DFT results

formula	symmetry	system	theory	remark	result
near-interfacial V_O defect with one F atom added, a-SiO2 on a-InGaZnO4, model #2	-	in the amorphous SiO2, 1.7 Å away from interface 1	HISS	one site in one model; includes a wider rearrangement of the stack; a nearby site is lower; a lower state of another sort isn't counted; not checked against measurements	passivation reaction energy referenced to F2 molecules, with the Fermi level at mid-gap of amorphous InGaZnO4 (negative = exothermic) -4.68 eV; E_reaction (passivation by HF, −1/2 H2) at EF = E_midgap of a-InGaZnO4, negative for exothermic -1.64 eV
β-Ga2O3	-	Se substitutional on O (Se_{O}), 3-fold O site with 2 octahedral Ga neighbors, q = 0, defect density 1e20 cm^-3, cell with b < c < a	HSE06 (partly with r2SCAN force constants) + T-matrix and Boltzmann transport	the same calculation in r2SCAN missed its lab check	κL along a at 300 K 11.1 W/mK; κL along b at 300 K 16.7 W/mK; phonon thermal conductivity normal to the (001) plane at 300 K 14.9 W/mK
the gas-phase dissociation W(C6H6)(CO)3 → W(CO)3 + C6H6	-	-	ωB97M-V//ωB97X-D3(BJ)	not checked against measurements	bond dissociation energy at 0 K 3.43 eV
gaseous SnH3	-	name: tin trihydride	binary-encounter-Bethe (BEB) theory on Hartree-Fock orbitals with an ωB97M-V threshold	not checked against measurements	electron collisional ionisation rate coefficient in a Maxwellian plasma with kT_e = 2 eV 3.9e-16 m³/s; electron collisional ionisation rate coefficient in a Maxwellian plasma with kT_e = 3 eV 2.4e-15 m³/s; electron collisional ionisation rate coefficient in a Maxwellian plasma with kT_e = 5 eV 1.3e-14 m³/s; electron collisional ionisation rate coefficient in a Maxwellian plasma with kT_e = 10 eV 5.3e-14 m³/s
bare Si(100), with buckled dimers (p(2×2))	-	O atom (in CO; bonded to C) of reacted Mo(CO)6 (split into C5MoO5 (on Si) and CO (on Si)), coverage 0.85 per nm²	r2SCAN ΔSCF on r2SCAN+rVV10 geometries	its lab check passed, but had no case like this; other products may be lower; less sure, as electrons probably drifted into a level that the hole pulls down	O 1s binding energy (referenced to the vacuum level of the adsorbate-free surface, calibrated to one measured line) 538.51 eV
OH/H2O-terminated GaN(0001), with OH on 3/4 and H2O on 1/4 of the topmost Ga atoms	-	reaction SiMe3(NMe2) → SiC5H15N(H)* (in which the surface's O-H bond parts, with what it took from the surface in brackets; SiMe3(NMe2) = (dimethylamino)trimethylsilane), supercell area of 1.05 nm²	rev-vdW-DF2//r2SCAN+rVV10	not checked against measurements; the polar slab has an unscreened field; the slab has a lower form	final-state energy with products adsorbed, relative to reactants at infinite separation -0.78 eV
amorphous In-Ga-Zn-O (In:Ga:Zn = 2:1:2)	-	O atom (neighbours In at 2.05 Å (which has 4 O), Zn at 2.06 Å (4 O), In at 2.16 Å (5 O), In at 2.38 Å (6 O); 2.68 Å from the defect) at interstitial H (charge 0; as H on metal; nearest metals Zn at 1.7 Å, Ga at 3.0 Å, Zn at 3.4 Å, In at 3.4 Å and In at 3.5 Å)	LAK on r2SCAN geometries	a learned potential made the glass; the structure isn't a minimum in HSE06; this form is never the stable one in HSE06	atomic s spin population ρs in the PAW sphere 0.004 electrons; α minus β p-electron population in the atom's PAW sphere 0.077 electrons
ZnInGaO4	R3m	P on Zn's site, ordered model, charge +3	DFT (PBEsol)	its small supercell probably lowers the symmetry	smallest eigenvalue of the on-site force-constant matrix of P 44.7 eV/Å²; middle eigenvalue of the on-site force-constant matrix of P 54.9 eV/Å²; maximum principal value of the onsite force-constant tensor Φii of the phosphorus atom 55.1 eV/Å²
Σ35 (513)[11-2] symmetric tilt grain boundary in bcc Mo	-	-	r2SCAN meta-GGA	this method missed its lab check	excess energy of the grain boundary per unit area 2.251 J/m2; interfacial excess volume per unit area 0.29 Å
amorphous SiOC (9 at.% C, no H, modeled as Si42C10O64)	-	one H2O molecule	transition-state theory on r2SCAN+rVV10	not checked against measurements; the glass is a bond-switching model; may hold only below about 10^1 Pa; for the intact gas, which may also react with the glass; uncertain by an order of magnitude or more; a real film may be far more permeable; in some cells the gas only turns or shifts at the saddle, or the top is approximate, as no saddle converged	log10 of the permeability coefficient in mol/(m·s·Pa) at infinite dilution and 25 °C, median over 5 simulation cells -16.5
monoclinic ZrO2	P21/c	Na migration by the interstitial mechanism, path: the lowest for long-range travel within one plane, charge +1	r2SCAN meta-GGA	not checked against measurements	E_mig 2.47 eV
SiICH2CHCH2 adsorbed on Si-terminated PtSi(011) (axes b < a < c)	-	-	r2SCAN+rVV10//rev-vdW-DF2	the same calculation in rev-vdW-DF2 missed its lab check	E_f (vs. CH4(g), SiH4(g), HI(g), H2(g)) 0.20 eV
Nd-doped wurtzite GaN with Nd on 25% of cation sites	-	σ = 0, monodomain, single SQS configuration, Ga36Nd12N48	r2SCAN+rVV10	not checked against measurements	stress-form piezoelectric constant (e33) 1.15 C/m²; stress-form piezoelectric constant (e31) -0.64 C/m²; stress-form piezoelectric constant (e15) -0.43 C/m²; effective e31 of a clamped film -1.12 C/m²
argutite (GeO2)	-	pair made of the O vacancy and a N substitutional on O (V_{O}–N_{O}), charge +2, spin 1/2, about C2v symmetry, nucleus: N with 3 Ge at 1.86 to 2.11 Å, part of the defect and with the most spin	PBEsol on HSE06 geometries	-	¹⁴N Fermi contact hyperfine constant 24.3 MHz; dipolar hyperfine coupling T of ¹⁴N (A∥ = A_iso + 2T) 36.6 MHz; e²Qq/h (¹⁴N) 1.60 MHz; spin density integrated over the atom's Voronoi cell 0.762 electrons
PF3-covered Ni(111)	-	A = 0.85 nm²	RPBE//rev-vdW-DF2	not checked against measurements	integral adsorption energy per adsorbate at 1.2 nm⁻² (negative if bound) -0.80 eV; integral adsorption energy per adsorbate at 2.4 nm⁻² (negative if bound) -0.77 eV; integral adsorption energy per adsorbate at 3.5 nm⁻² (negative if bound) -0.74 eV; integral adsorption energy per adsorbate at 4.7 nm⁻² (negative if bound) -0.72 eV; integral adsorption energy per adsorbate at 5.9 nm⁻² (negative if bound) -0.01 eV
cyclo[C(CHCH)CHCHCHCH]* + O* → cyclo[C(CHC)CHCHCHCH]* + OH* on Ru(0001)	-	-	rev-vdW-DF2	-	carbon-hydrogen distance in the activated complex (bond being broken) 1.49 Å; transition-state H–O distance for the bond being formed 1.27 Å; modulus of the imaginary harmonic frequency of the transition structure on a rigid slab 1633 cm-1; total net Bader charge of the adsorbed species in the TS geometry -1.44 e; zero-point vibrational energy correction to the forward reaction barrier -0.14 eV